Task: estimate the ωB97X-D3(BJ) result for the TS of the oxidative addition IrH(PF3)3(g) + CH3CH2I(g) → IrH(C2H5)I(PF3)3(g) (singlet path).
Answer: C-I distance (breaking bond) 2.58 Å, C-I Mayer bond order (breaking bond) 0.61, Ir-C distance (forming bond) 2.77 Å, Ir-C Mayer bond order (forming bond) 0.28, Ir-I distance (forming bond) 2.75 Å and Ir-I Mayer bond order (forming bond) 0.46